InGa7N8 (Cm) / DFT (r2SCAN) / cell volume per atom 11.9 Å³ per atom
CsSnAs (P63mc) / DFT (r2SCAN) / cell volume per atom 36.2 Å³ per atom
In3AlAs4 (P-43m) / r2SCAN+rVV10 / cell volume per atom 26.6 Å³ per atom
Cu4B4TeSe7 (P2) / hybrid DFT (HSE06) / cell volume per atom 17.5 Å³ per atom